DFT results

Mg₂Zn₅STe₆ [No. 160], neutral V(Te) (site 2 of 6), 42-atom simulation cell, with respect to the elemental phases / PBEsol+D3(BJ) (remark: doubtful: it includes the strain energy of another functional's geometry) / energy of formation: 2.92 eV
D019 TiAl₃, neutral Ti(Al), 48-atom host supercell, Ti-rich regime / LDA (remark: doubtful: it includes the strain energy of another functional's geometry) / energy of formation: -0.63 eV
BaSrGa4O8 [P-31m], neutral Li interstitial, 42-atom cell, from the pure elements / MACE-MPA-0 (machine-learned potential) / energy of formation: -0.84 eV
Mg₂RhSi [No. 194], neutral V(Rh), 32-atom simulation cell, with respect to the elemental phases / PET-MAD-S 1.6 (machine-learned potential) / energy of formation: 3.37 eV
TiSi₃O₈ [No. 47], neutral V(O) (site 2 of 4), 36-atom simulation cell, with respect to the elemental phases / MACE-MPA-0 (machine-learned potential) / energy of formation: 5.88 eV
LaZrPd6 [P4/mmm], neutral Zr vacancy, 32-atom cell, from the pure elements / PET-OMat-S (machine-learned potential) / energy of formation: 4.28 eV
V₃Rh₅ [No. 38], neutral Va(Rh) (site 1 of 3), 32-atom host supercell, Rh-rich regime / HSE06 (remark: doubtful: it includes the strain energy of another functional's geometry) / energy of formation: -0.06 eV
GaAl7P8 [P3m1], neutral P vacancy (site 4 of 8), 64-atom cell, from the pure elements / HSE06 (remark: doubtful: it includes the strain energy of another functional's geometry) / energy of formation: 4.45 eV
Na₂SiTeO₆ [No. 146], neutral Si(Te), 40-atom simulation cell, with respect to the elemental phases / SevenNet-0 (machine-learned potential) (remark: doubtful) / energy of formation: -1.98 eV
Sr₂PtPd₃Si₄ [No. 21], neutral Nᵢ, 30-atom simulation cell, with respect to the elemental phases / PBEsol / energy of formation: 0.20 eV
YHfSb [No. 129], neutral V(Hf), 24-atom simulation cell, with respect to the elemental phases / PBEsol / energy of formation: 1.55 eV
ZrPd2Si2 [I4/mmm], neutral Zr vacancy, 25-atom cell, from the pure elements / AM05 (remark: doubtful: it includes the strain energy of another functional's geometry) / energy of formation: 3.82 eV
La₂Ni₄AuSb₃ [No. 115], neutral Sbᵢ, 30-atom simulation cell, with respect to the elemental phases / MACE-MPA-0 (machine-learned potential) / energy of formation: 1.64 eV
Al₄HfZr₂C₆ [No. 166], neutral V(C) (next to 3 Al and 3 Zr), 52-atom simulation cell, with respect to the elemental phases / PBEsol / energy of formation: 0.84 eV
Al2AsSb [Pmc21], neutral As vacancy, 64-atom cell, from the pure elements / HSE06 (remark: doubtful: it includes the strain energy of another functional's geometry) / energy of formation: 4.48 eV
Pd₆CuGa [No. 123], neutral Cu(Pd) (site 1 of 2), 32-atom simulation cell, with respect to the elemental phases / r2SCAN+SOC / energy of formation: 0.02 eV
K₂YSbS₄ [No. 10], neutral Y(K) (site 1 of 2), 32-atom simulation cell, with respect to the elemental phases / optPBE-vdW (remark: doubtful: it includes the strain energy of another functional's geometry) / energy of formation: 0.18 eV
Hf₂Sn₂S₃Se₅ [No. 156], neutral Hfᵢ, 36-atom simulation cell, with respect to the elemental phases / PBEsol (remark: doubtful: it includes the strain energy of another functional's geometry) / energy of formation: -3.03 eV
K2Mo3As3 [P-6m2], neutral H interstitial, 32-atom cell, from the pure elements / MACE-MPA-0 (machine-learned potential) / energy of formation: -0.28 eV
MgSc₂Pd₃ [No. 123], neutral V(Pd) (next to 6 Pd and 8 Sc), 24-atom simulation cell, with respect to the elemental phases / OFR2 / energy of formation: 2.12 eV
YRhPtSi2 [I-4m2], neutral Si-on-Rh antisite, 25-atom cell, from the pure elements / r2SCAN+SOC (remark: doubtful: it includes the strain energy of another functional's geometry) / energy of formation: 2.33 eV
Mo₅Cr₃N₈ [No. 25], neutral V(Cr) (site 2 of 2), 32-atom simulation cell, with respect to the elemental phases / PET-OMat-S (machine-learned potential) / energy of formation: 0.95 eV
HfGe₃O₈ [No. 10], neutral Liᵢ, 48-atom simulation cell, with respect to the elemental phases / PBEsol / energy of formation: -0.54 eV
MnPd14Cu [P4/mmm], neutral Pd vacancy (site 2 of 5), 32-atom cell, from the pure elements / PET-OMat-S (machine-learned potential) / energy of formation: 1.06 eV